Simulation summary

Formula, Space group, Case, Functional, Closest S···S contact [Å], Closest S···Mo contact [Å], Closest Mo···Mo contact [Å]
molybdenum, "Im-3m, no. 229", "sulfur atoms randomly occupying molybdenum lattice sites, 6.0 per 100 lattice sites", DFT (PBEsol), 3.10, 2.37, 2.60